Simulation summary

Task: estimate the RPBE//rev-vdW-DF2 result for N2O* → NO* + N* on Ru(0001).
Answer: activation barrier relative to the adsorbed reactant 0.05 eV and Ea,app (from the gas-phase reactant) -0.15 eV

Task: estimate the optB88-vdW//rev-vdW-DF2 result for the dissociation of adsorbed CH2OH into adsorbed CH2 and OH on Si-terminated C49 TiSi2(021) (lattice parameters a < c < b) (remark: the same calculation in rev-vdW-DF2 missed its lab check; the surface itself rearranges).
Answer: activation barrier relative to the adsorbed reactant 0.84 eV

Q: What does RPBE//rev-vdW-DF2 give for the reaction Ir(CH2CHCH2)2(CH2CHCH)* → Ir(CH2CHCH2)2* + CH2CHCH* on Ir(211)?
A: The activation barrier relative to the adsorbed reactant is 0.14 eV.

Q: What does RPBE//rev-vdW-DF2 give for Mo(CO)4* dissociation into Mo(CO)3* and CO* on Mo(111)?
A: The activation barrier relative to the adsorbed reactant is 0.01 eV.

Q: What does optB88-vdW//rev-vdW-DF2 give for the reaction CH3CH(CH3)NC(CH3)NC(CH2)CH3* → CH3CH(CH3)NC(CH3)N* + CH3CCH2* on Al-terminated θ-CuAl2(001) (remark: the same calculation in rev-vdW-DF2 missed its lab check)?
A: The activation barrier relative to the adsorbed reactant is 0.90 eV.

Q: What does RPBE//rev-vdW-DF2 give for the reaction CH3CCH3* → CH3CCH2* + H* on Al-terminated γ-TiAl(110)?
A: The activation barrier relative to the adsorbed reactant is 1.29 eV.

Q: What does optB88-vdW//rev-vdW-DF2 give for the reaction CH4* → CH3* + H* on Rh(111) precovered with 6.0 CH3 per nm² (1.01 nm² cell) (remark: the same calculation in rev-vdW-DF2 missed its lab check on clean surfaces' barriers; the search may have missed a lower arrangement of the layer)?
A: The activation barrier relative to the adsorbed reactant is 0.69 eV, the reverse activation barrier from the separately adsorbed products is 0.43 eV, the Ea,app (from the gas-phase reactant) is 0.46 eV and the change in transition-state energy from the clean surface, with both energies relative to the gas is -0.07 eV.

Task: estimate the r2SCAN+rVV10//rev-vdW-DF2 result for the reaction CH3CH* → CH3* + CH* on Ni-terminated δ-Ni2Si(100) (axes b < a < c) (remark: the same calculation in rev-vdW-DF2 missed its lab check).
Answer: activation barrier relative to the adsorbed reactant 1.16 eV

Task: estimate the rev-vdW-DF2 result for CH2C(O)CHC(C)O* → CH2C(O)CHCC* + O* on Co(0001) (remark: this method missed its lab check).
Answer: activation barrier relative to the adsorbed reactant 0.99 eV

Q: What does RPBE//rev-vdW-DF2 give for SiH3Cl(a) → SiH2Cl(a) + H(a) on Si-terminated t-MoSi2(112) predosed to a coverage of 12.1 O atoms/nm² (slab cell with a surface area of 1.24 nm²) (remark: the surface itself rearranges; the layer has a lower arrangement that the search missed; may include a further rebuilding of the surface)?
A: The activation barrier relative to the adsorbed reactant is 1.42 eV and the reverse activation barrier from the separately adsorbed products is 1.45 eV.

Task: estimate the RPBE//rev-vdW-DF2 result for the reaction CH3NCCH2* → CH2CNCH2* + H* on Si-terminated CoSi2(111).
Answer: activation barrier relative to the adsorbed reactant 1.65 eV and Ea,app (from the gas-phase reactant) 0.29 eV

Task: estimate the RPBE//rev-vdW-DF2 result for Al–Br bond scission on Al-terminated Al3Ti(110) (*Al(N(CH3)2)Br2 → *Al(N(CH3)2)Br + *Br).
Answer: activation barrier relative to the adsorbed reactant 0.13 eV and Ea,app (from the gas-phase reactant) -1.19 eV

Task: estimate the r2SCAN+rVV10//rev-vdW-DF2 result for SiClF2* dissociation to SiF2* + Cl* on the NiSi(111) surface exposing both Ni and Si (remark: the same calculation in rev-vdW-DF2 missed its lab check).
Answer: activation barrier relative to the adsorbed reactant 0.27 eV

Q: What does r2SCAN+rVV10//rev-vdW-DF2 give for the reaction SiClCH2CHCH2* → CH2CHCH2* + SiCl* on Si-terminated MnP-type RhSi(011) (axes b < a < c) (remark: the same calculation in rev-vdW-DF2 missed its lab check)?
A: The activation barrier relative to the adsorbed reactant is 0.86 eV.

Task: estimate the r2SCAN+rVV10//rev-vdW-DF2 result for the reaction Mo((CH3)3CN)2(N(CH3)2)(NH)* → Mo((CH3)3CN)2(N(CH3)2)* + NH* on Mo/N-terminated β-Mo2N(001) (remark: the same calculation in rev-vdW-DF2 missed its lab check; the program warned about an electronic state).
Answer: activation barrier relative to the adsorbed reactant 1.15 eV

Q: What does r2SCAN+rVV10//rev-vdW-DF2 give for the surface reaction CH2NH(a) → CH2(a) + NH(a) on ZrSi2(021) terminated by Si (cell with c < a < b) (remark: the same calculation in rev-vdW-DF2 missed its lab check)?
A: The activation barrier relative to the adsorbed reactant is 0.94 eV and the Ea,app (from the gas-phase reactant) is -1.21 eV.

Task: estimate the optB88-vdW//rev-vdW-DF2 result for Ta(NH2)(HI)I3* → Ta(NH2)I3* + HI* on the N-terminated ε-TaN(10-11) surface (remark: the same calculation in rev-vdW-DF2 missed its lab check; further bonds break past the saddle).
Answer: activation barrier relative to the adsorbed reactant 0.20 eV

Q: What does r2SCAN+rVV10//rev-vdW-DF2 give for the elementary step C2H6* + * → C2H5* + H* on Al3Ta(110) with Al termination (remark: the same calculation in rev-vdW-DF2 missed its lab check)?
A: The activation barrier relative to the adsorbed reactant is 1.68 eV and the Ea,app (from the gas-phase reactant) is 1.47 eV.

Q: What does rev-vdW-DF2 give for the reaction SiH2Cl2* → SiHCl2* + H* on Co/Si-terminated CoSi(100) precovered with 8.5 Cl per nm² (1.17 nm² cell) (remark: this method missed its lab check on clean surfaces' barriers; the surface itself rearranges; it may split as it lands; getting through the layer probably has a higher barrier; the top lies below the separated reactants or products)?
A: The activation barrier relative to the adsorbed reactant is 0.85 eV.

Task: estimate the rev-vdW-DF2 result for dissociation of adsorbed C2H2 into 2 adsorbed CH on the Al/Co-terminated CoAl(110) surface (remark: this method missed its lab check).
Answer: activation barrier relative to the adsorbed reactant 1.62 eV and Ea,app (from the gas-phase reactant) -1.44 eV

Q: What does rev-vdW-DF2 give for the reaction Si(CH3)(OC(CF3)(CHC(CF3)(O)))* → hfac* + SiCH3* on Cu(111) (hfac: hexafluoroacetylacetonate) (remark: this method missed its lab check)?
A: The activation barrier relative to the adsorbed reactant is 0.56 eV.